DFT results

1. tetragonal Mn3FeNi2 in P4/mmm: DFT (PBEsol) net magnetic moment μ 2.0 Bohr magnetons per atom
2. trigonal GeGaSbSe in P3m1: rev-vdW-DF2 (remark: without LO-TO splitting) ω_max(Γ) 277 cm-1
3. rhombohedral Sc3Ti5N8 in R-3m, -1% uniaxial strain along [1-100]: DFT (PBEsol) volume per atom 10 Å³ per atom
4. monoclinic Li3AgH4Se4 in P2: PET-OMAD-S (machine-learned potential) (remark: doubtful: it relaxed to a cell whose proportions differ from the given one's by over 8%) volume per atom 18 Å³ per atom